DFT results

Formula & Case & Functional & Remark & 0 K thermochemical threshold energy [eV] \\
\hline
gas-phase dissociative electron attachment e⁻ + TMDSO → CH3SiH(O)CH3 + SiHMe2⁻ & parent molecule: 1,1,3,3-tetramethyldisiloxane & B2GP-PLYP-D3(BJ)//ωB97X-D3(BJ) & not checked against measurements & 4.96 \\
the gas-phase ion-pair formation e⁻ + Ti(NH2)2(NMe2) → Ti(NH2)(NMe2)⁺ + NH2⁻ + e⁻ & - & ωB97M-V//ωB97X-D3(BJ) & not checked against measurements & 9.42 \\
gas-phase dissociative electron attachment e⁻ + Ir(MeCp)(C2H4) → Ir(MeCp)⁻ + C2H4 & - & r2SCAN-D4//ωB97X-D3(BJ) & not checked against measurements & 1.90 \\
loss of O⁻ from MoO2H2 on gas-phase electron attachment to leave neutral Mo(O)H2 & - & r2SCAN-D4//ωB97X-D3(BJ) & not checked against measurements & 5.27 \\
ionizing collision of an electron with a free RuOF molecule producing RuO + F⁺ + 2e & - & ωB97M-V//ωB97X-D3(BJ) & not checked against measurements; a ground state's spin is unsure & 22.23 \\
gas-phase dissociative electron attachment e⁻ + SnMeF2 → SnF2 + CH3⁻ & - & CCSD(T)//ωB97X-D3(BJ) & not checked against measurements & 0.66 \\
loss of I⁻ from CF2BrI on gas-phase electron attachment to leave neutral CF2Br & - & CCSD(T)//ωB97X-D3(BJ) & not checked against measurements & -0.91 \\
the gas-phase dissociative ionization e⁻ + MoCl5(OH) → MoCl4(OH) + Cl⁺ + 2 e⁻ & - & r2SCAN-D4//ωB97X-D3(BJ) & not checked against measurements & 14.67 \\
gas-phase dissociative electron attachment e⁻ + AsH2(iPr) → AsH(iPr) + H⁻ & - & CCSD(T)//ωB97X-D3(BJ) & not checked against measurements & 2.37 \\
gas-phase dissociative ionization e⁻ + TaMeCl4 → TaMeCl3⁺ + Cl + 2 e⁻ & - & ωB97M-V//ωB97X-D3(BJ) & not checked against measurements & 10.65 \\
gas-phase dissociative ionization e⁻ + BMe3(NH3) → BMe3⁺ + NH3 + 2 e⁻ & - & ωB97M-V//ωB97X-D3(BJ) & not checked against measurements & 10.30 \\
the gas-phase ion-pair formation e⁻ + Rh(hfac)(C2H4)2 → Rh(C2H4)2⁺ + hfac⁻ + e⁻ & hfac: hexafluoroacetylacetonato & B2GP-PLYP-D3(BJ)//ωB97X-D3(BJ) & not checked against measurements; a ground state's spin is unsure & 7.07 \\
electron-induced heterolytic cleavage CoF2Cl → CoF2⁺ + Cl⁻ in the gas phase & - & r2SCAN-D4//ωB97X-D3(BJ) & not checked against measurements & 9.68 \\
the gas-phase dissociative electron attachment e⁻ + ZnH(OMe) → ZnH + OCH3⁻ & - & B2GP-PLYP-D3(BJ)//ωB97X-D3(BJ) & not checked against measurements & 2.23 \\
gas-phase dissociative ionization e⁻ + TeMeBr → TeMe⁺ + Br + 2 e⁻ & - & CCSD(T)//ωB97X-D3(BJ) & not checked against measurements & 10.45 \\
the gas-phase dissociative ionization e⁻ + W(NtBu)(NMe2)2 → W(NtBu)(NMe2) + NMe2⁺ + 2 e⁻ & - & r2SCAN-D4//ωB97X-D3(BJ) & not checked against measurements; a ground state's spin is unsure; the ion is taken intact, though it has a lower isomer & 12.45 \\